Computed values

The (N_Si–C_Si) defect complex in diamond cubic silicon (charge 0, spin 1/2, about C3v symmetry, nucleus: Si with 4 Si at 2.35 to 2.40 Å, 3.74 Å from the atom with the most spin, mean of 6 alike) was studied in HSE06 hybrid DFT (remark: sensitive to the k-mesh; the isotropic part lacks core polarization), where its smallest-magnitude principal value of the ²⁹Si hyperfine tensor equals -6.96 MHz, its ²⁹Si hyperfine parameter A2 (principal values ordered by magnitude) equals -7.51 MHz and its largest-magnitude principal value of the ²⁹Si hyperfine tensor equals -12.2 MHz.
The (O_i–O_i) defect complex in 4H-silicon carbide (4H polytype, charge -1, spin 1/2, about C1 symmetry, nucleus: Si with 2 O at 1.63 to 1.75 Å and 3 C at 1.87 to 1.95 Å, 1.95 Å from the atom with the most spin) was studied in HSE06 hybrid DFT (remark: this charge is never the stable one; the isotropic part lacks core polarization), where its smallest-magnitude principal value of the ²⁹Si hyperfine tensor equals 7.91 MHz, its ²⁹Si hyperfine parameter A2 (principal values ordered by magnitude) equals 20.9 MHz and its largest-magnitude principal value of the ²⁹Si hyperfine tensor equals 21.5 MHz.